Simulation summary

r2SCAN gives Mg₁₂Ga₆Sn in R3̄, rhombohedral a dNN(Mg–Ga) of 2.88 Å and a dNN(Mg–Sn) of 3.13 Å.